Simulation summary

[rev-vdW-DF2] the reaction cyclo[CH(SiI3)CHCHCHCH]* → cyclo[CH(SiI2)CHCHCHCH]* + I* on Si-terminated tetragonal MoSi2(112) (remark: the barrier may be too low, as DFT didn't follow the whole path): TS Si···I distance (bond cleavage) = 2.95 angstrom, abs(ν_imag) at the TS, rigid slab = 27 1/cm, transition-state net Bader charge of the adsorbate = -1.43 e, zero-point vibrational energy correction to the forward reaction barrier = -0.04 eV
[transition-state theory on ωB97M(2)//PBE0-D3(BJ)] gas-phase reaction TiCp2Cl2 + NH3 → TiCpCl2(NH2) + CpH (remark: not checked against measurements; the barrier from the reactants' complex may be much higher): log10 of the effective first-order rate constant in s⁻¹ for 100 Pa of coreactant at 200 °C = -13.3, log10 of the effective first-order rate constant in s⁻¹ for 100 Pa of coreactant at 300 °C = -10.4, log10 of the effective first-order rate constant in s⁻¹ for 100 Pa of coreactant at 400 °C = -8.4
[ωB97X-D3(BJ)] gaseous FeCp(CO)2⁻, singlet, anion of: dicarbonyl(cyclopentadienyl)iron: Fe Hirshfeld charge = -0.11 e, cyclopentadienyl Hirshfeld charge q(Cp) = -0.33 e, charge per CO ligand (Hirshfeld) = -0.28 e
[r²SCAN] zircon-type hafnium(IV) silicate, H(i), charge +1, C1 symmetry, local vibrational mode: the highest of 4, mainly a stretch of O-H (remark: rough, as the stretch pulls hard on its neighbours): harmonic wavenumber ν̃ = 3189 1/cm, harmonic frequency with the defect's H replaced by D = 2323 1/cm, ¹⁸O-labelled mode wavenumber in the harmonic approximation (label replacing one ¹⁶O at 1.00 Å from the H of the defect) = 3179 1/cm
[harmonic transition-state theory on rev-vdW-DF2] Cl transfer to the surface (SiCl4* → SiCl3* + Cl*) on the Si-terminated C54-TiSi2(111) slab with a preadsorbed Si adlayer of 8.8 atoms nm⁻², periodic surface cell of 1.36 square nanometres (remark: this method missed its lab check on clean surfaces' barriers; DFT didn't follow the whole path): base-10 logarithm of the forward reaction rate constant in s⁻¹ at 200 °C = 5.6, base-10 logarithm of the forward reaction rate constant in s⁻¹ at 300 °C = 6.7, base-10 logarithm of the forward reaction rate constant in s⁻¹ at 400 °C = 7.5, log10 kb (s⁻¹ per site, unit coverages) at 300 °C = 1.2, log10 of the reactive uptake coefficient per gas-surface collision at T = 300 °C = -6.0
[rev-vdW-DF2] Al3Ru2 [I4/mmm]: minimum Al-Al distance = 2.712 angstrom, nearest Al–Ru separation = 2.522 angstrom, minimum Ru-Ru distance = 3.032 angstrom
[r2SCAN ΔSCF on r2SCAN+rVV10 geometries] silanol-terminated SiO2 (α-cristobalite, (101) face) with 4.9 single ≡Si–OH sites per nm², C atom (in C4H10AlO; bonded to 3 H and Al) of the adsorbed product of the step O-H* + AlMe2(OiPr) → O-AlMe(OiPr)* + CH4, θ = 0.61 nm⁻² (remark: not checked against measurements; the product may have lower forms): ΔEB(C 1s) relative to gaseous Me2AlOiPr (reference C bound to 3 H and Al) = -0.50 eV, initial-state part of the C 1s shift (relative to C bonded to 3 H and Al in gaseous AlMe2(OiPr)) = 0.02 eV, final-state (screening) part of the C 1s shift (relative to C bonded to 3 H and Al in gaseous AlMe2(OiPr)) = -0.52 eV
[ωB97M-V without VV10//ωB97X-D3(BJ)] gaseous Sn(OtBu)3, name: tris(tert-butoxo)tin (remark: not checked against measurements): rotationally averaged electronic polarisability in the static limit = 30.5 Å^3
[ωB97X-D3(BJ)] product complex for the gas-phase ligand-exchange reaction Ga(CH3)3 + TiCl4 → Ga(CH3)2Cl + Ti(CH3)Cl3, multiplicity: singlet: entropy change from the isolated reactants at 298 K and 1 bar = -153.9 J/(mol K), r_Ga–Cl (extra reactant–reactant bond) = 2.38 angstrom, Mayer bond index of the additional Ga–Cl bond joining the two reactants = 0.47, overall charge on the first reactant's atoms by Hirshfeld (stockholder) partitioning = 0.13 e
[LC-ωPBE-D3(BJ)/SMD//B3LYP-D4 with no outer waters] aqueous-phase ligand substitution [Ni(H2O)6]²⁺ + C7H4O3²⁻ → [Ni(C7H4O3)(H2O)4] + 2 H2O, ligand, in any protonation state: salicylate (remark: the same calculation in ωB97M-V/SMD missed its lab check; the method's mean absolute error on like measurements is 8.8 log units): log10 K_assoc at T = 25 °C = 21.1
[HSE06//r2SCAN+rVV10] aminated monoclinic HfO2(001), with 3.8 bridging NH2 and 3.8 bridging OH per nm², after replacing 2.8 NH2 per nm² by Cl, 1.05 nm² cell (remark: a rebuilt layer, which a real surface needn't reach; the starting surface has a lower form): valence band edge of the slab, referenced to the vacuum level = -7.91 eV, E_LUMO − E_vac of the slab = -2.64 eV
[HSE06 ΔSCF on r2SCAN+rVV10 geometries] fluorinated anatase TiO2(001), with 4.7 terminal F per nm², surface O atom (bonded to 3 Ti; 1.9 Å below the surface's top heavy atom; one of 9 alike) (remark: its lab check passed, but had no case like this; the real surface's full reconstruction is left out): O 1s BE (vs. E_vac, one-point calibration to experiment) = 536.78 eV, O 1s CLS relative to the substrate component = 0.04 eV
[B2GP-PLYP-D3(BJ)//ωB97X-D3(BJ)] gas-phase dissociative electron attachment e⁻ + PH(NMe2) → PH + NMe2⁻ (remark: not checked against measurements): thermodynamic energy threshold E_thr at 0 K = 2.45 eV
[r²SCAN] a-In–Ga–Zn–O with cation ratio In:Ga:Zn = 1:1:2, In atom (bonded to 5 O; 3.95 Å from the defect) at interstitial H (charge -1; as H on metal; nearest metals Zn at 1.7 Å, Zn at 1.7 Å, Zn at 2.7 Å, In at 2.9 Å and Zn at 3.0 Å) (remark: not checked against measurements; a learned potential made the glass; usually not the lowest form at this charge; without the cell's charged background, about 0.2 eV higher per unit of positive charge; with the core hole its sign may differ): initial-state In 1s binding energy relative to the average for indium in the defect-free film = 0.55 eV, initial-state In 1s core-level shift (CLS) from the same atom's binding energy in the pristine structure = 0.06 eV
[r²SCAN] alpha-Al2O3 [R-3c], N on O's site next to a vacancy of O, in the lowest form on its migration path (remark: a rival form or path lies close; not checked against measurements): min eig(Pij), elastic dipole tensor, q = +1, EF − E_VBM = 0 (positive for expansion) = 0.7 eV, elastic dipole tensor, middle principal component, q = +1, EF at VBM, positive if the defect expands the lattice = 6.8 eV, largest elastic dipole eigenvalue at charge +1, Fermi energy at the valence-band maximum (positive if the lattice expands) = 15.0 eV
[ωB97M-V/SMD//B3LYP-D4 with no outer waters] the aqueous conversion of [PbF2(H2O)] (distorted trigonal pyramidal, singlet) to [PbF2] (bent, singlet), balanced by liquid water (remark: not checked against measurements): change in standard Gibbs free energy at 25 °C = 6.6 kJ/mol
[r2SCAN-D4/SMD//B3LYP-D4] HF2⁻-mediated cleavage of the Si-O bond of Si(OH)3-OH in water, 1 further explicit water, etchant at 1 mol/L, associative path (remark: this method missed its lab check; with so few waters the separated reactants lie too high, so the etchant seems too reactive): Gibbs free energy of association of the separated reactants into the reactant complex at 25 °C = -2.1 kJ/mol, G(TS1) − G(separated reactants) for Si–F formation at 25 °C = 36.3 kJ/mol, ΔG(INT) vs. separated reactants (adduct, 25 °C) = 17.3 kJ/mol, Gibbs free energy ΔG at 25 °C of the second transition state, in which the Si–O bond breaks and H is transferred, referenced to infinitely separated reactants = 19.8 kJ/mol, G_rel of the product complex (25 °C, reference: infinitely separated reactants) = -11.8 kJ/mol
[r²SCAN] metallic rhodium [Fm-3m], (111) equi-biaxial tensile straining with free Poisson relaxation perpendicular to the plane (remark: run without spin, though a magnetic state lies lower at the highest stress; past the first instability in r2SCAN): out-of-plane strain at 10% biaxial strain = -5.4 %, out-of-plane strain at 12% biaxial strain = -6.6 %, out-of-plane strain at 14% biaxial strain = -8.0 %, out-of-plane strain at 16% biaxial strain = -9.6 %
[ωB97M-V//PBE0-D3(BJ)] the gas-phase reaction SbPh3 → SbPh2 + Ph (remark: not checked against measurements): bond dissociation enthalpy at 298 K = 289.8 kJ/mol, reaction Gibbs free energy at 298 K and 1 bar = 231 kJ/mol, reaction Gibbs free energy at 500 K and 1 bar = 188 kJ/mol, reaction Gibbs free energy at 700 K and 1 bar = 146 kJ/mol
[r2SCAN + Boltzmann transport with a constant relaxation time] In5IrLa [P4/mmm], r2SCAN-optimized geometry (remark: this method missed its lab check on Hall coefficients for a constant mean free path): ordinary low-field Hall coefficient RH for B ∥ a at 295 K (negative for electrons) = 0.652 ×10⁻¹⁰ m³/C, low-field ordinary Hall coefficient RH at 295 K for B ∥ c = -4.55 ×10⁻¹⁰ m³/C, low-field ordinary Hall constant at 295 K, averaged over field directions (positive if hole-like) = -1.08 ×10⁻¹⁰ m³/C
[scalar-relativistic ωB97M-V] two-atom system of uncharged Mn and La in free space, lowest electronic state found, classical scattering, repulsive part of the potential, vs. center-of-mass energy (remark: not checked against measurements): momentum-transfer cross section at 100 eV = 4.05 Å², momentum-transfer cross section at 300 eV = 2.65 Å², momentum-transfer cross section at 1000 eV = 1.49 Å², momentum-transfer cross section at 3000 eV = 0.793 Å²
[HSE] AlB2-type scandium diboride [P6/mmm] (remark: not checked against measurements): total Fermi surface area, summed over both spins = 26.6 Å⁻², average Fermi velocity = 7.81 ×10⁵ m/s, density of states at the Fermi level = 0.224 states/(eV atom)
[PBE0-D3(BJ)//ωB97X-D3(BJ)] the gas-phase dissociative electron attachment e⁻ + ZrClBr2 → ZrBr2 + Cl⁻ (remark: not checked against measurements): thermodynamic energy threshold E_thr at 0 K = 1.67 eV
[PBEsol at r2SCAN's lattice] wurtzite gallium mononitride [P6_3mc], F(i), charge +1, C1 symmetry, local vibrational mode: the highest of 2, mainly a stretch of N-F (remark: may lie within the host's longitudinal optical band): harmonic wavenumber ν̃ = 748 1/cm
[LAK on r2SCAN geometries] InGaZnO4 (amorphous, low density, 4.75 g/cm³), Ga atom (neighbours O at 1.83, 1.84 and 1.84 Å; H at 1.60 Å; nearest metal Zn at 2.94 Å; 1.6 Å from the defect) at an O vacancy holding one H (charge -1; as H on metal; the missing O was bonded to 1 Ga and 3 Zn; nearest metals Ga at 1.7 Å, Zn at 1.8 Å, Zn at 2.1 Å, Ga at 3.7 Å and In at 3.7 Å) (remark: such values missed their lab check; a learned potential made the glass; it may ionize in a larger cell; metals trap two of the electrons, and in HSE06 such forms are almost never as stable as charge +1): ⁷¹Ga quadrupolar coupling constant C_Q = 15.4 MHz, EFG asymmetry parameter η = 0.59
[ωB97M-V/C-PCM//B3LYP-D4] the aqueous reaction NH2OH + Si(OH)2(OSiH3)2 → Si(OH)2(ONH2)(OSiH3) + SiH3(OH), undissociated molecules at 1 mol/L in pure water, no explicit solvent (remark: checked against only a few measurements): G(products) − G(reactants) at 25 °C = 23.0 kJ/mol
[ωB97M-V//ωB97X-D3(BJ)] dissociation of an isolated ZrF3(OH) molecule into ZrF2(OH) and F⁻ upon capture of a free electron (remark: not checked against measurements): thermodynamic energy threshold E_thr at 0 K = 3.38 eV
[TASK] near-interface oxygen vacancy in a-Al2O3/a-InGaZnO4, a-InGaZnO4 side of interface 1, d = 0.2 Å (remark: one site in one model; the glass itself may hold the carrier; a lower structure may be missing; the same calculation in HSE06 missed its lab check): defect level (+2/0) above EV of a-InGaZnO4 = 1.76 eV
[r2SCAN-D4//ωB97X-D3(BJ)] gas-phase ion-pair formation e⁻ + ZnMe(NSi2H6) → ZnMe⁺ + NSi2H6⁻ + e⁻ (remark: not checked against measurements): thermodynamic energy threshold E_thr at 0 K = 8.46 eV
[r2SCAN+rVV10] wurtzite GaN with Zn on 4.17% of the cation sites and Zr on 4.17% of the cation sites, stress-free, one quasi-random Ga44Zn2Zr2N48 cell: average Born effective charge of N perpendicular to the c axis = -2.67 e, mean transverse (Born) effective charge Z*T of N for displacement and polarization along c = -2.82 e
[scalar-relativistic r2SCAN] two-atom system of uncharged Na and Ag in free space, lowest electronic state found, relative to the separated-atom limit (remark: not checked against measurements): interaction energy at a separation of 1.8 Å = 1.667 eV, interaction energy at a separation of 2 Å = -0.163 eV, interaction energy at a separation of 2.2 Å = -1.024 eV
[r2SCAN-D4//ωB97X-D3(BJ)] gaseous RuClBr2, name: dibromochlororuthenium (remark: not checked against measurements; a ground state's spin is unsure): AIE = 8.94 eV